First-principles data

1. hydroxylated monoclinic HfO2(-111), with 2.3 terminal OH and 2.3 bridging OH per nm², band of the symmetric C-H stretch of CH2 bonded to C and Zn (one mode per cell) at the reacting site after the step O-H* + ZnEt2 → O-ZnEt* + C2H6, 1.3 nm² cell: r2SCAN+rVV10 (remark: such values missed their lab check in r2SCAN+rVV10; the product may have lower forms) harmonic wavenumber 3010 cm-1, anharmonic wavenumber (Morse estimate) 2877 cm-1, harmonic wavenumber with D in place of H 2189 cm-1
2. 4H-carborundum, nitrogen interstitial paired with a nitrogen interstitial, 4H polytype, charge -2, Cs symmetry, local vibrational mode: the highest of 6 found about its light atoms: HSE06 at r2SCAN's lattice (remark: further local modes may be missing) harmonic wavenumber 1271 cm-1
3. bare Ru(0001), band of the skeletal bend at B bonded to two F and Ru (the higher in wavenumber of 2 such; one mode per cell) at the reacting site before the step F* + BF2* → BF3 (earlier: BF3 dissociates at its bond to F), 1.0 nm² cell: r2SCAN+rVV10 (remark: such values missed their lab check in r2SCAN+rVV10) harmonic wavenumber 564 cm-1
4. Si0.5Ge0.5(100), with OH on each dimer's Si and H on its Ge, on alternate sides of the row, band of the Ge-H stretch of GeH bonded to two Ge and Si (mixed with the Ge-H stretch of GeH bonded to Ge and two Si; one mode per cell), 1.2 nm² supercell: r2SCAN+rVV10 (remark: one random arrangement of the alloy) harmonic wavenumber 2050 cm-1, anharmonic wavenumber (Morse estimate) 1969 cm-1, harmonic wavenumber with D in place of H 1460 cm-1
5. m-zirconium oxide, niobium at the zirconium position paired with a hydrogen interstitial, charge -1, C1 symmetry, local vibrational mode: the 2nd highest of 3: r2SCAN harmonic wavenumber 1223 cm-1, harmonic wavenumber (D in place of the defect's H) 890 cm-1
6. low-cristobalite SiO2(101) (single-silanol coverage: 4.9 nm⁻²), band of the Hf-Cl stretch of Cl bonded to Hf (one mode per cell) at the reacting site after the step O-HfCl3* + NH3 → O-HfCl2(NH2)* + HCl (earlier: HfCl4 binds at O-H and loses Cl as HCl), 1.6 nm² supercell: r2SCAN+rVV10 (remark: such values missed their lab check in r2SCAN+rVV10; the product may have lower forms; less sure, as it couples to atoms that were held) harmonic wavenumber 371 cm-1, harmonic wavenumber with D in place of H 370 cm-1
7. NH2/H-terminated Si(100)-(2×1) (one of each per dimer, all NH2 on the same side of the dimer row), band of the Hf-Cl stretch of Cl bonded to Hf (mixed with the motion of the slab's own bonds; the higher in wavenumber of 2 such; one mode per cell) at the reacting site after the step N-H* + HfCl4 → N-HfCl3* + HCl, 1.2 nm² supercell: PBEsol (remark: the product may have lower forms; less sure, as it couples to atoms that were held) harmonic wavenumber 376 cm-1
8. InGaZnO4 (indium gallium zinc oxide) (space group P2/m, No. 10), aluminum at the gallium position paired with a zinc vacancy defect, Ga and Zn ordered in rows, charge -2, C1 symmetry, local vibrational mode: the only one found about its light atoms, mainly a stretch of O-Al: PBEsol at r2SCAN's lattice (remark: its lab check passed, but had no case like this) harmonic wavenumber 774 cm-1
9. wurtzite GaN (space group P63mc), In on Ga's site next to interstitial H, charge +1, Cs symmetry, local vibrational mode: the 2nd highest of 6, a bend or wag of H across its bond to N: HSE06 at r2SCAN's lattice harmonic wavenumber 922 cm-1
10. AlN(10-10) surface with each top-layer Al capped by one NH2 and each top-layer N by one H, band of the Al-N stretch of NH bonded to Al and Hf (mixed with the Hf-N stretch of NH bonded to Al and Hf; wag of NH2 bonded to Al and Hf; one mode per cell) at the reacting site after the step N-H* + HfCl4 → N-HfCl3* + HCl, 0.9 nm² supercell: r2SCAN+rVV10 (remark: noisy force constants; the product may have lower forms) harmonic wavenumber 840 cm-1
11. gaseous MoO2⁺, doublet, cation of: molybdenum dioxide: ωB97X-D3(BJ) harmonic wavenumber (mode 1 of 3 in ascending order) 356 cm-1, harmonic wavenumber (mode 2 of 3 in ascending order) 1056 cm-1, harmonic wavenumber (mode 3 of 3 in ascending order) 1146 cm-1
12. gaseous SO2, name: sulfur dioxide: ωB97X-D3(BJ) harmonic wavenumber (mode 1 of 3 in ascending order) 539 cm-1, harmonic wavenumber (mode 2 of 3 in ascending order) 1241 cm-1, harmonic wavenumber (mode 3 of 3 in ascending order) 1440 cm-1
13. gaseous SiCl2I⁺, singlet, cation of: dichloroiodosilyl radical: ωB97X-D3(BJ) harmonic wavenumber (mode 1 of 6 in ascending order) 134 cm-1, harmonic wavenumber (mode 2 of 6 in ascending order) 161 cm-1, harmonic wavenumber (mode 3 of 6 in ascending order) 218 cm-1, harmonic wavenumber (mode 4 of 6 in ascending order) 354 cm-1, harmonic wavenumber (mode 5 of 6 in ascending order) 671 cm-1, harmonic wavenumber (mode 6 of 6 in ascending order) 744 cm-1
14. amorphous Al2O3 with 7.2 OH per nm², band of the symmetric C-H stretch of CH3 bonded to Si (3 modes per cell) at the reacting site after the step O-H* + SiMe3(NMe2) → O-SiMe3* + HNMe2, 1.1 nm² cell: PBEsol (remark: such values missed their lab check in r2SCAN+rVV10; one small patch, and a learned potential made the glass; the product may have lower forms) harmonic wavenumber (intensity-weighted mean) 2941 cm-1
15. ordered Hf0.5Zr0.5O2 (space group Pc, No. 7), nitrogen at the oxygen position paired with tungsten at the hafnium position, polar orthorhombic phase, Hf and Zr in alternate (001) planes, charge +1, at a 3-fold site of O, C1 symmetry, local vibrational mode: the only one, mainly a stretch of W-N: HSE06 at r2SCAN's lattice (remark: its lab check passed, but had no case like this) harmonic wavenumber 1021 cm-1
16. H-covered Ge(001)-2×1, band of the bend of GeH bonded to two Ge (the higher in wavenumber of 2 such; one mode per cell) at the reacting site after the step H* + H* → H2(g) (with both atoms from the first of two neighbouring top atoms that aren't dimerised (GeH-H and GeH-H); each site atom also has an outer H), 2.6 nm² cell: r2SCAN+rVV10 (remark: the product may have lower forms) harmonic wavenumber 566 cm-1, harmonic wavenumber with D in place of H 407 cm-1
17. Cu(111) (clean), band of the C-C stretch of CH3 bonded to C (mixed with the rock of CH3 bonded to C; skeletal bend at S bonded to C and two Cu; one mode per cell) at the reacting site after the step EtSH → SEt* + H* (EtSH dissociates at a bond to H), 0.9 nm² supercell: rev-vdW-DF2 (remark: such values missed their lab check in r2SCAN+rVV10; the product may have lower forms) harmonic wavenumber 1031 cm-1
18. gaseous ReF3⁺, quartet, cation of: rhenium trifluoride: ωB97X-D3(BJ) harmonic wavenumber (mode 1 of 6 in ascending order) 151 cm-1, harmonic wavenumber (mode 2 of 6 in ascending order) 184 cm-1, harmonic wavenumber (mode 3 of 6 in ascending order) 189 cm-1, harmonic wavenumber (mode 4 of 6 in ascending order) 807 cm-1, harmonic wavenumber (mode 5 of 6 in ascending order) 808 cm-1, harmonic wavenumber (mode 6 of 6 in ascending order) 808 cm-1
19. zircon-type hafnium orthosilicate, hydrogen interstitial paired with a hydrogen interstitial, charge 0, C2 symmetry, local vibrational mode: the highest of 2, mainly a stretch of H-H: PBEsol at r2SCAN's lattice harmonic wavenumber 4142 cm-1
20. Mo(110) (clean), gain peak (mostly the symmetric N-H stretch of NH2 bonded to two Mo) in the infrared difference spectrum (after less before, reacting groups only, field normal to the surface, 20 cm-1 line width) of the step NH3 → NH2* + H* (NH3 dissociates at a bond to H), 1.1 nm² supercell: r2SCAN+rVV10 (remark: such values missed their lab check in r2SCAN+rVV10; the product may have lower forms) harmonic wavenumber 3415 cm-1
21. (0001) surface of β-Si3N4 bearing 6.0 NH2 and 6.0 NH per square nanometer, band of the antisymmetric Mo-F stretch of F bonded to Mo (mixed with the motion of the slab's own bonds; the higher in wavenumber of 2 such; 2 modes per cell) at the reacting site after the step N-MoF5* + NH3 → N-MoF4(NH2)* + HF (earlier: MoF6 binds at N-H and loses F as HF; one surface proton had also moved), 1.5 nm² supercell: PBEsol (remark: such values missed their lab check in r2SCAN+rVV10; the product may have lower forms; less sure, as it couples to atoms that were held) harmonic wavenumber (intensity-weighted mean) 541 cm-1
22. 2H-tungsten disulphide, hydrogen interstitial, 2H polytype, at the measured lattice, charge +1, D3h symmetry, local vibrational mode: the 2nd highest of 3: RPBE harmonic wavenumber 659 cm-1
23. InP(100)-(2×2), ending in P dimers with one H each, band of the P-H stretch of PH bonded to two In and P (4 modes per cell), 1.4 nm² supercell: r2SCAN+rVV10 harmonic wavenumber (intensity-weighted mean) 2391 cm-1, anharmonic wavenumber (Morse estimate) 2297 cm-1, harmonic wavenumber with D in place of H 1717 cm-1
24. gaseous AuI2, name: gold diiodide: ωB97X-D3(BJ) harmonic wavenumber (mode 1 of 4 in ascending order) 24 cm-1, harmonic wavenumber (mode 2 of 4 in ascending order) 59 cm-1, harmonic wavenumber (mode 3 of 4 in ascending order) 182 cm-1, harmonic wavenumber (mode 4 of 4 in ascending order) 255 cm-1
25. gaseous SiCl2Br⁺, singlet, cation of: bromodichlorosilyl radical: ωB97X-D3(BJ) harmonic wavenumber (mode 1 of 6 in ascending order) 153 cm-1, harmonic wavenumber (mode 2 of 6 in ascending order) 172 cm-1, harmonic wavenumber (mode 3 of 6 in ascending order) 232 cm-1, harmonic wavenumber (mode 4 of 6 in ascending order) 400 cm-1, harmonic wavenumber (mode 5 of 6 in ascending order) 701 cm-1, harmonic wavenumber (mode 6 of 6 in ascending order) 762 cm-1
26. zinc-blende GaAs (space group F-43m), Si on As's site next to interstitial H, charge 0, nearly C3v symmetry, local vibrational mode: the 3rd highest of 6, mainly a stretch of Ga-Si: RPBE at r2SCAN's lattice harmonic wavenumber (64-site cell, one k-point) 466 cm-1
27. gaseous Cr(OH)⁺, quintet, cation of: hydroxochromium: ωB97X-D3(BJ) harmonic wavenumber (mode 1 of 3 in ascending order) 614 cm-1, harmonic wavenumber (mode 2 of 3 in ascending order) 812 cm-1, harmonic wavenumber (mode 3 of 3 in ascending order) 3866 cm-1
28. Si2N2O (disilicon dinitride oxide) (space group Cmc2_1, No. 36), phosphorus at the silicon position paired with a hydrogen interstitial, charge 0, C1 symmetry, local vibrational mode: the 2nd highest of 4, a bend or wag of H across its bond to P: PBEsol at r2SCAN's lattice harmonic wavenumber 1333 cm-1